Simulation summary

4H-SiC, Ru interstitial, 4H stacking, Q = +1 e, electron spin 1/2, symmetry ≈ Cs | DD-PBE0 on HSE06 geometries | integrated spin density summed over all C sites: 0.19 electrons | integrated spin density summed over all Ru sites: 0.50 electrons | integrated spin density summed over all Si sites: 0.31 electrons